First-principles data

ScVCo2Sb2 (Pmn2_1) by DFT-r2SCAN -> calculated minimum direct band gap with spin-orbit coupling 0.99 eV
K2SnI2Cl2 (C2/m) by r²SCAN+rVV10 -> calculated minimum direct band gap with spin-orbit coupling 2.56 eV
Ca6AuN3Br2 (P-3m1) by DFT-r2SCAN -> calculated minimum direct band gap with spin-orbit coupling 1.09 eV
CsBiCr2O8 (C2/m) by DFT-r2SCAN -> calculated minimum direct band gap with spin-orbit coupling 2.22 eV
CuGaW2O8 (C2/c) by DFT-r2SCAN -> calculated minimum direct band gap with spin-orbit coupling 0.97 eV
ZrSnCl6 (P-31c) by r²SCAN+rVV10 -> calculated minimum direct band gap with spin-orbit coupling 2.88 eV
Tl2HgThBr6 (R3) by r²SCAN+rVV10 -> calculated minimum direct band gap with spin-orbit coupling 3.36 eV
PbLuCuS3 (Cmcm) by DFT-r2SCAN -> calculated minimum direct band gap with spin-orbit coupling 1.71 eV
Na6(SO4)2IF (Fm-3m) by DFT-r2SCAN -> calculated minimum direct band gap with spin-orbit coupling 5.78 eV
La6HgGe2S14 (P3) by DFT-r2SCAN -> calculated minimum direct band gap with spin-orbit coupling 2.16 eV
RbAc(SeO3)2 (Cc) by DFT-r2SCAN -> calculated minimum direct band gap with spin-orbit coupling 4.64 eV
RbTlHg2Cl6 (C2/c) by r²SCAN+rVV10 -> calculated minimum direct band gap with spin-orbit coupling 3.00 eV
SrLuAuSe3 (P2_1/m) by r²SCAN+rVV10 -> calculated minimum direct band gap with spin-orbit coupling 0.18 eV
Rb3KAu2Sb2 (Pm) by r²SCAN+rVV10 -> calculated minimum direct band gap with spin-orbit coupling 1.21 eV
Ba3LaInW2O12 (R3m) by DFT-r2SCAN -> calculated minimum direct band gap with spin-orbit coupling 3.39 eV
Rb2CaSnO4 (I-4) by DFT-r2SCAN -> calculated minimum direct band gap with spin-orbit coupling 3.30 eV
Pb2Bi2Te4S (P-3m1) by r²SCAN+rVV10 -> calculated minimum direct band gap with spin-orbit coupling 0.12 eV
Cs6Au3Br2Cl (C2/m) by r²SCAN+rVV10 -> calculated minimum direct band gap with spin-orbit coupling 3.13 eV
CsAc(SeO3)2 (C2/c) by DFT-r2SCAN -> calculated minimum direct band gap with spin-orbit coupling 4.66 eV
RaNiH6 (R-3m) by DFT-r2SCAN -> calculated minimum direct band gap with spin-orbit coupling 2.94 eV
RaPb2Se3 (Immm) by r²SCAN+rVV10 -> calculated minimum direct band gap with spin-orbit coupling 1.05 eV
C18H14AuCl2PS (P-1) by r²SCAN+rVV10 -> calculated minimum direct band gap with spin-orbit coupling 2.72 eV
K2YAcTe4 (P2/m) by r²SCAN+rVV10 -> calculated minimum direct band gap with spin-orbit coupling 1.57 eV
HgSH (P2_1/c) by r²SCAN+rVV10 -> calculated minimum direct band gap with spin-orbit coupling 2.22 eV
SrSnGeBr6 (P42nm) by r²SCAN+rVV10 -> calculated minimum direct band gap with spin-orbit coupling 2.57 eV
ordered Hg0.25Cd0.75Se (Pmn2_1) by r²SCAN+rVV10 -> calculated minimum direct band gap with spin-orbit coupling 0.53 eV
Bi14MoO24 (P1) by DFT-r2SCAN -> calculated minimum direct band gap with spin-orbit coupling 2.88 eV
NaTl5I6 (C2/m) by r²SCAN+rVV10 -> calculated minimum direct band gap with spin-orbit coupling 2.28 eV
γ-CsPbI3 (Pnma) by r²SCAN+rVV10 -> calculated minimum direct band gap with spin-orbit coupling 0.98 eV
NaTl4Br5 (Immm) by r²SCAN+rVV10 -> calculated minimum direct band gap with spin-orbit coupling 2.35 eV
KTl2InF6 (P21/c) by DFT-r2SCAN -> calculated minimum direct band gap with spin-orbit coupling 4.52 eV
RbLaTe2O8 (C2/c) by DFT-r2SCAN -> calculated minimum direct band gap with spin-orbit coupling 2.97 eV